DFT results

[PBE] AlIn₆ [C2/m, No. 12] (remark: without LO-TO splitting): highest-frequency Γ mode without LO–TO splitting = 176 cm^-1
[PBEsol] Al₄Ni₃ [C2/m, No. 12] (remark: without LO-TO splitting): highest-frequency Γ mode without LO–TO splitting = 427 cm^-1
[MACE-MPA-0 (machine-learned potential)] Ni₃Fe₂ [C2/m, No. 12] (remark: without LO-TO splitting): highest-frequency Γ mode without LO–TO splitting = 249 cm^-1
[PET-OMat-S (machine-learned potential)] NbMnN [I41md] (remark: doubtful: it relaxed to a cell whose proportions differ from the given one's by over 8%; without LO-TO splitting): highest-frequency Γ mode without LO–TO splitting = 602 cm^-1
[PBE] CoMnTi₂ [P4/mmm, No. 123] (remark: without LO-TO splitting): highest-frequency Γ mode without LO–TO splitting = 348 cm^-1
[r²SCAN+rVV10] graphite (C) [P6₃/mmc, No. 194], 2D slab, 1L (remark: doubtful: differences from other cells or methods may come from unequal k-meshes, smearings or other settings; without LO-TO splitting): highest-frequency Γ mode without LO–TO splitting = 1599 cm^-1
[PET-OMat-S (machine-learned potential)] AlGaInAs₃ [P3m1, No. 156] (remark: without LO-TO splitting): highest-frequency Γ mode without LO–TO splitting = 345 cm^-1
[PBE] Hg₂SSe [P6₃mc, No. 186] (remark: without LO-TO splitting): highest-frequency Γ mode without LO–TO splitting = 241 cm^-1
[PBE] GaCuAsCl [Cc, No. 9] (remark: without LO-TO splitting): highest-frequency Γ mode without LO–TO splitting = 283 cm^-1
[PET-OMAD-S (machine-learned potential)] ZrTiGe2Si2 [C2] (remark: without LO-TO splitting): highest-frequency Γ mode without LO–TO splitting = 366 cm^-1
[PET-OMat-S (machine-learned potential)] In2AlP2Sb [Imm2] (remark: without LO-TO splitting): highest-frequency Γ mode without LO–TO splitting = 355 cm^-1
[SevenNet-0 (machine-learned potential)] InSc₅N₆ [C2/m, No. 12] (remark: without LO-TO splitting): highest-frequency Γ mode without LO–TO splitting = 574 cm^-1
[PBEsol] MgZn4SSe4 [R3m] (remark: without LO-TO splitting): highest-frequency Γ mode without LO–TO splitting = 333 cm^-1
[PET-OMat-S (machine-learned potential)] SnCs₂Br₂I₄ [Imm2, No. 44] (remark: without LO-TO splitting): highest-frequency Γ mode without LO–TO splitting = 175 cm^-1
[SevenNet-l3i5 (machine-learned potential)] Al₄Co [R-3m, No. 166] (remark: without LO-TO splitting): highest-frequency Γ mode without LO–TO splitting = 366 cm^-1
[LDA] AlScO₃ [R-3, No. 148] (remark: without LO-TO splitting): highest-frequency Γ mode without LO–TO splitting = 707 cm^-1
[MACE-MPA-0+D3(BJ) (machine-learned potential)] Bi₄S₃Se₃ [C2/m, No. 12] (remark: without LO-TO splitting): highest-frequency Γ mode without LO–TO splitting = 248 cm^-1
[r²SCAN] Al₄N₃P [P3m1, No. 156] (remark: without LO-TO splitting): highest-frequency Γ mode without LO–TO splitting = 780 cm^-1
[PBEsol] Ti₅Te₂Se₂ [C2/m, No. 12] (remark: without LO-TO splitting): highest-frequency Γ mode without LO–TO splitting = 307 cm^-1
[PBEsol] NbAlO₄ [Pbcn, No. 60] (remark: without LO-TO splitting): highest-frequency Γ mode without LO–TO splitting = 839 cm^-1
[PBEsol] MoTiN [I4₁md, No. 109] (remark: without LO-TO splitting): highest-frequency Γ mode without LO–TO splitting = 638 cm^-1
[PET-OMAD-S (machine-learned potential)] Ga₂ZrScGe₂ [Amm2, No. 38] (remark: without LO-TO splitting): highest-frequency Γ mode without LO–TO splitting = 271 cm^-1
[PET-OMat-S (machine-learned potential)] SnMg₂SiN₄ [I-4, No. 82] (remark: without LO-TO splitting): highest-frequency Γ mode without LO–TO splitting = 745 cm^-1
[PBE] TaSiC2 [P63mc] (remark: without LO-TO splitting): highest-frequency Γ mode without LO–TO splitting = 714 cm^-1